Simulation summary

[r2SCAN meta-GGA] ScTi2N2 (space group P-3m1): largest atomic moment = 0.29 μB, magnetisation = 0.00 T, size of the spin polarisation at Fermi level = 0.00 %, lead of parallel spins over the best other order = -7 meV per magnetic atom
[DD-r²SCANH with spin-orbit coupling] dibarium trisilicate (space group P2_1): calculated band gap = 8.37 eV
[r2SCAN meta-GGA] Cs3CaEu4Mo8O32 (space group P1): bulk modulus = 37 GPa
[r2SCAN meta-GGA] Li2SiTe3 (space group Cc), (010) surface: surface energy = 0.33 J/m²
[r2SCAN meta-GGA] copper cadmium tin sulphide (space group Pmn2_1): density = 4.76 g/cm³, energy above competing phases = 9 meV/atom, cohesive energy = 3.52 eV/atom; vs expt.: Cu2CdSnS4 (stannite, I-42m): density 4.778 g/cm³ (300 K, X-ray)
[r²SCAN+U] ordered Mg0.5Cd0.5FeTiP3O12 (space group R3), (2-1-16) facet (remark: perhaps lowered by a distortion): surface energy = 0.81 J/m²
[r2SCAN meta-GGA] SrPd4Te2 (space group P42/mnm): bulk modulus = 97 GPa
[DFT (PBEsol)] ordered Hf0.875Ti0.125O2 (space group Fm-3m), compare: mixture: volume in PBEsol = 10.50 Å³ per atom, formation energy in PBEsol = -3.402 eV per atom